Calculated properties

- isolated neutral Ga–Hg diatomic system, lowest-lying electronic state obtained: scalar-relativistic r2SCAN highest occupied molecular orbital (HOMO) energy at r = 2.4 Å -3.56 eV, highest occupied molecular orbital (HOMO) energy at r = 2.6 Å -3.45 eV
- Hf0.5Zr0.5O2 in the tetragonal P42/nmc structure with Ba replacing 3.12% of the cations, charge-balanced by vacancies on 1.56% of the O sites, on a (111) polar-phase template at +3% epitaxial strain, in its own energetically favored orientation, one Zr16Hf15BaO63 quasirandom configuration: DFT (LDA) (remark: the same calculation in r2SCAN+rVV10 missed its lab check; the tetragonal cell is distorted, and is tetragonal only on average) average low-frequency dielectric constant at constant strain 28.0, static ε^S_33 in the film frame, fourfold axis at ~55° to the film normal 24.5, minimum principal value of the static relative permittivity tensor at fixed strain 23.4, second-largest principal static permittivity at constant strain 28.5, largest principal low-frequency dielectric constant, clamped (fixed strain) 31.9
- Ru at the Σ5 (210)[001] symmetric tilt grain boundary in fcc Ir, 1.21 solute atoms per nm²: RPBE (remark: the same calculation in r2SCAN missed its lab check; the solute's site lies off the boundary plane) E_seg at the most stable site (reference: most stable site in bulk Ir, negative = bound) -0.01 eV
- CeO2 [Fm-3m], cleavage on the (111) plane, fluorite-type structure, cut between atomic planes 1.57 Å apart, with O outermost on both sides: DFT-r2SCAN rigid-body separation energy E_sep at a crack opening of 1.05 Å 1.198 J/m^2, rigid-body separation energy E_sep at a crack opening of 1.4 Å 1.427 J/m^2, rigid-body separation energy E_sep at a crack opening of 1.9 Å 1.601 J/m^2, rigid-body separation energy E_sep at a crack opening of 2.6 Å 1.696 J/m^2, rigid-body separation energy E_sep at a crack opening of 3.6 Å 1.729 J/m^2, unrelaxed cleavage energy at full separation 1.734 J/m^2
- Si(110):H with a single H on every topmost Si atom, Si atom (in C3H9Si; bonded to 3 C, and to Si of the surface) of the adsorbed product of the step Si-H* + SiMe3(NMe2) → Si-SiMe3* + HNMe2, adsorption density 0.80 nm⁻²: HSE06 ΔSCF on r2SCAN+rVV10 geometries (remark: its lab check passed, but had no case like this; the product may have lower forms) BE(Si 2p3/2) relative to E_vac of the surface prior to adsorption (single-line experimental calibration) 104.58 eV, ΔE_B(Si 2p3/2) relative to the substrate line 0.62 eV
- tetragonal (P42/nmc) HfO2 co-doped with 3.12 at.% Al and 3.12 at.% Ta (cation basis), 0 GPa, Hf30AlTaO64 quasirandom supercell, single configuration: r2SCAN+rVV10 (remark: this method missed its lab check; the tetragonal cell is distorted, and is tetragonal only on average; the cell is held, and may deform if free; functionals disagree widely) average low-frequency dielectric constant at constant strain 45.9, minimum principal value of the static relative permittivity tensor at fixed strain 17.5, second-largest principal static permittivity at constant strain 55.8, largest principal low-frequency dielectric constant, clamped (fixed strain) 64.4
- gas-phase dissociative electron attachment e⁻ + HfCp2(OH)2 → HfCp2(OH)⁻ + OH: ωB97M-V//ωB97X-D3(BJ) (remark: not checked against measurements) thermochemical reaction threshold ΔE(0 K) 4.90 eV
- amorphous InGaZnO4 cooled from the melt at 3 K/ps, O atom (bonded to 1 In and 2 Ga; 3.30 Å from the defect) at an O vacancy (charge 0; the missing O was bonded to 2 In and 1 Ga; nearest metals Ga at 1.6 Å, In at 1.8 Å, In at 2.4 Å, Ga at 3.3 Å and Zn at 3.4 Å): LAK on r2SCAN geometries (remark: such values missed their lab check; a learned potential made the glass) ¹⁷O quadrupole coupling constant (C_Q) 5.64 MHz
- AlN in the flat-layer P6_3/mmc-type hexagonal structure (planarity imposed), with Ca on 12.5% and Ge on 12.5% of cation sites, 0 GPa, Al36Ca6Ge6N48 quasirandom supercell, single configuration: r2SCAN+rVV10 effective CN of N 4.2, mean N bond length 1.964 Å
- hafnium zirconate [Pc], O_{i}-O_{i}, polar orthorhombic phase, Hf and Zr in alternate (001) planes, charge -1, spin 1/2, about C1 symmetry, nucleus: O with 1 O at 1.43 Å, 1 Hf at 2.09 Å and 2 Zr at 2.14 to 2.82 Å, part of the defect, 2.75 Å from the atom with the most spin: PBEsol on HSE06 geometries (remark: this charge is never the stable one) isotropic ¹⁷O HFCC 0.26 MHz, ¹⁷O axial hyperfine parameter b with A∥ = a + 2b -0.42 MHz, oxygen-17 quadrupole coupling constant (QCC) -17.5 MHz, net unpaired spin inside the atomic Voronoi polyhedron 0.000 electrons
- HfO2 [Pca21], S on O's site, on the 4a site with 3 Hf + 1 O neighbours at a mean 2.21 Å: r2SCAN with HSE06 band edges E_ZPL (electron capture, initial charge +2) 3.99 eV, reorganisation energy λ for electron capture by a centre of charge +2 2.84 eV, average vibrational quantum for electron capture by a centre of charge +2 47 meV, lower limit of the Huang-Rhys parameter for electron capture at q = +2 60.2, classical barrier height E_b for radiationless electron capture at defect charge +2 0.12 eV, 300 K emission peak width (FWHM) for capture of a CBM electron by the +2 charge state 1.01 eV
- dissociation of adsorbed Ti(CH3)I3 into adsorbed TiI3 and CH3 on the Al-terminated Al3Ti(110) surface: optB88-vdW//rev-vdW-DF2 (remark: the same calculation in rev-vdW-DF2 missed its lab check) E_a from the adsorbed reactant 0.37 eV
- one Ti atom on free-standing monolayer 1T-TiS2 with one S vacancy in the upper face, where it lands from below: r2SCAN+rVV10 (remark: the spin state depends on the k-mesh) Hirshfeld spin population of Ti, N↑ − N↓ 1.14 μ_B, total magnetic moment 5.96 μ_B
- hydrolysis of the Si–H bond of the silicon cluster model SiH(SiH3)2-H in water, 1 further explicit water, in pure water, direct path with no adduct: LC-ωPBE-D3(BJ)/SMD//B3LYP-D4 (remark: this method missed its lab check) relative Gibbs energy of the pre-reactive complex (25 °C, separated reactants as zero) 19.1 kJ/mol, Gibbs energy of activation Δ‡G from separated reactants (silicon–oxygen bond formation, silicon–hydrogen bond cleavage and 2 hydrogen transfers, T = 25 °C) 167.8 kJ/mol, relative free energy of the product complex (PC) at 25 °C, with the sum of the isolated reactants set to zero -19.7 kJ/mol
- a-SiO2 (4.1 OH/nm²), reaction O-H* + Ru(acac)3 → O-Ru(acac)2* + Hacac (Ru(acac)3 = tris(acetylacetonato)ruthenium) at a full inhibitor layer of acetic acid (bound by AcOH + OH* → C2H3O2* + H2O; 3.4 per nm²), less one molecule per cell,, surface cell area 1.45 nm²: HSE06-D3(BJ)//r2SCAN+rVV10 (remark: not checked against measurements; one patch of a glass that a learned potential made; the slab has a lower form) reaction energy before product desorption, relative to the separated reactants -0.37 eV, ΔE_r for non-interacting reactants going to non-interacting products 0.04 eV
- methylated silica glass (SiCOH) with equal numbers of methyl groups and Si atoms (simulation cell Si22C22O33H66), one HCl molecule, one amorphous cell, at the diffusion path's bottleneck, nearest atom 1.66 Å from its center in the gas-free matrix, minimum penetrant–matrix distance H–H 1.85 Å: r2SCAN+rVV10 (remark: not checked against measurements; the glass is a bond-switching model; a lower path may be missing) activation energy for permeation, from the gas phase to the top of the easiest path through the glass 0.05 eV, energy barrier for diffusion along the easiest path through the glass (highest point minus lowest-energy site) 0.53 eV, change in the permeation barrier due to zero-point motion 0.03 eV